First-principles data

| Crystal | Case | Theory | Remark | Result |
|---|---|---|---|---|
| amorphous In-Ga mixed oxide with a molar In-to-Ga ratio of 1:1 | O atom (bonded to 2 In and 1 Ga; 3.37 Å from the defect) at interstitial H (charge +1; as a hydroxyl; nearest metals Ga at 2.3 Å, Ga at 2.3 Å, Ga at 2.5 Å, Ga at 2.9 Å and In at 3.2 Å) | DFT-r2SCAN | such values missed their lab check; a learned potential made the glass; the sign means little, as η is near 1 | C_Q(¹⁷O) 4.94 MHz; asymmetry η_Q of the quadrupole coupling tensor 0.93 |
| underdense amorphous InGaZnO4 of density 4.75 g/cm³ | O atom (bonded to 1 In, 1 Ga and 1 Zn; 3.20 Å from the defect) at interstitial H (charge +1; as a hydroxyl; nearest metals Ga at 2.5 Å, Ga at 2.5 Å, Zn at 2.6 Å, In at 2.9 Å and In at 3.2 Å) | DFT-r2SCAN | such values missed their lab check; a learned potential made the glass; the structure isn't a minimum in HSE06 | C_Q(¹⁷O) 4.54 MHz; asymmetry η_Q of the quadrupole coupling tensor 0.66 |
| amorphous In-Ga-Zn-O (In:Ga:Zn = 10:1:1) | O atom (bonded to 2 In, 1 Ga and 1 Zn at 1.86 to 2.57 Å), sample 1, generated by quenching, no defect introduced | HSE06 on r²SCAN geometries | such values missed their lab check; a learned potential made the glass | C_Q(¹⁷O) 2.41 MHz |
| amorphous In-Ga-Zn-O (In:Ga:Zn = 5:1:3) | O atom (bonded to 3 In and 1 Zn; 3.82 Å from the defect) at interstitial H (charge -1; as a hydroxyl; nearest metals In at 2.4 Å, In at 2.6 Å, In at 2.6 Å, Ga at 2.7 Å and In at 3.0 Å) | DFT-r2SCAN | such values missed their lab check; a learned potential made the glass; the structure isn't a minimum in HSE06; it may ionize in a larger cell; metals trap two of the electrons, and in HSE06 such forms are almost never as stable as charge +1 | C_Q(¹⁷O) -1.66 MHz; asymmetry η_Q of the quadrupole coupling tensor 0.29 |
| amorphous In-Ga-Zn oxide (In:Ga:Zn = 2:1:2) | O atom (bonded to 2 In and 1 Zn at 2.00 to 2.09 Å), defect-free, quenched sample 3 | HSE06 on r²SCAN geometries | such values missed their lab check; a learned potential made the glass | C_Q(¹⁷O) 4.90 MHz |
| amorphous In-Ga-Zn-O (In:Ga:Zn = 1:2:1) | O atom (bonded to 2 Ga and 1 Zn; 3.71 Å from the defect) at interstitial H (charge +1; as a hydroxyl; nearest metals Ga at 2.3 Å, Zn at 2.4 Å, Ga at 2.5 Å, Zn at 2.7 Å and Ga at 2.9 Å) | DFT-r2SCAN | such values missed their lab check; a learned potential made the glass | C_Q(¹⁷O) 5.28 MHz; asymmetry η_Q of the quadrupole coupling tensor 0.76 |
| amorphous In-Ga-Zn-O (In:Ga:Zn = 4:1:1) | O atom (bonded to 4 In at 2.12 to 2.24 Å), sample 3, generated by quenching, no defect introduced | HSE06 on r²SCAN geometries | such values missed their lab check; a learned potential made the glass | C_Q(¹⁷O) 1.86 MHz |
| amorphous In-Ga-Zn-O (In:Ga:Zn = 3:1:1) | O atom (bonded to 3 In and 1 Zn; 3.02 Å from the defect) at an O vacancy (charge 0; the missing O was bonded to 2 In and 1 Ga; nearest metals Ga at 1.6 Å, In at 1.9 Å, In at 2.6 Å, In at 3.5 Å and In at 3.7 Å) | LAK on r²SCAN geometries | such values missed their lab check; a learned potential made the glass; it may ionize in a larger cell | C_Q(¹⁷O) 2.27 MHz |
| amorphous In-Ga-Zn-O (In:Ga:Zn = 1:1:2) | O atom (bonded to 1 In, 1 Ga and 1 Zn; to 2 In and 1 Zn without the defect; 3.98 Å from the defect) at an O vacancy (charge 0; the missing O was bonded to 2 In and 1 Ga; nearest metals In at 2.0 Å, In at 2.4 Å, Ga at 2.6 Å, Zn at 3.1 Å and In at 3.8 Å) | DFT-r2SCAN | such values missed their lab check; a learned potential made the glass | C_Q(¹⁷O) 4.49 MHz; asymmetry η_Q of the quadrupole coupling tensor 0.75 |
| amorphous In-Ga-Zn-O (In:Ga:Zn = 1:1:4) | O atom (bonded to 3 In and 1 Zn; 3.21 Å from the defect) at an O vacancy (charge +2; the missing O was bonded to 1 In, 1 Ga and 1 Zn; nearest metals In at 2.2 Å, Zn at 2.3 Å, Ga at 2.8 Å, Zn at 3.1 Å and Zn at 3.4 Å) | LAK on r²SCAN geometries | such values missed their lab check; a learned potential made the glass | C_Q(¹⁷O) 1.64 MHz |
| amorphous In-Zn mixed oxide with a molar In-to-Zn ratio of 5:1 | O atom (bonded to 3 In and 1 Zn at 1.92 to 2.23 Å), sample 2, generated by quenching, no defect introduced | r²SCAN with semicore states | such values missed their lab check; a learned potential made the glass | C_Q(¹⁷O) -1.68 MHz |
| a-Ga2O3 | O atom (bonded to 3 Ga; 3.29 Å from the defect) at an O vacancy (charge +2; the missing O was bonded to 3 Ga; nearest metals Ga at 2.3 Å, Ga at 2.4 Å, Ga at 2.7 Å, Ga at 3.0 Å and Ga at 3.3 Å) | LAK on r²SCAN geometries | such values missed their lab check; a learned potential made the glass | C_Q(¹⁷O) 6.01 MHz |
| amorphous In-Ga-Zn-O (In:Ga:Zn = 2:1:1) | O atom (bonded to 3 In and 1 Zn; 3.95 Å from the defect) at an O vacancy holding one H (charge +1; as H on metal; the missing O was bonded to 2 In and 1 Ga; nearest metals In at 2.1 Å, In at 2.4 Å, Zn at 2.6 Å, Ga at 2.7 Å and Zn at 3.1 Å) | LAK on r²SCAN geometries | such values missed their lab check; a learned potential made the glass | C_Q(¹⁷O) -2.31 MHz |
| amorphous Ga-Zn mixed oxide with a molar Ga-to-Zn ratio of 1:1 | O atom (bonded to 1 Ga and 3 Zn at 1.87 to 2.09 Å), sample 1, generated by quenching, no defect introduced | DFT-r2SCAN | such values missed their lab check; a learned potential made the glass | C_Q(¹⁷O) -3.63 MHz; asymmetry η_Q of the quadrupole coupling tensor 0.41 |
| amorphous In-Ga-Zn-O (In:Ga:Zn = 2:2:1) | O atom (bonded to 1 In, 2 Ga and 1 Zn; 3.41 Å from the defect) at interstitial H (charge -1; as a hydroxyl; nearest metals Zn at 2.5 Å, In at 2.6 Å, In at 2.6 Å, Zn at 2.9 Å and Ga at 3.0 Å) | LAK on r²SCAN geometries | such values missed their lab check; a learned potential made the glass; metals trap two of the electrons, and in HSE06 such forms are almost never as stable as charge +1; includes a lasting rearrangement of the glass | C_Q(¹⁷O) 4.23 MHz |
| amorphous In-Ga-Zn oxide (In:Ga:Zn = 3:1:2) | O atom (bonded to 2 In, 1 Ga and 1 Zn; 3.89 Å from the defect) at interstitial H (charge -1; as H on metal; nearest metals Zn at 1.6 Å, In at 2.1 Å, Zn at 2.6 Å, Zn at 2.7 Å and Zn at 3.1 Å) | LAK on r²SCAN geometries | such values missed their lab check; a learned potential made the glass; usually not the lowest form at this charge; the sign means little, as η is near 1 | C_Q(¹⁷O) 2.55 MHz |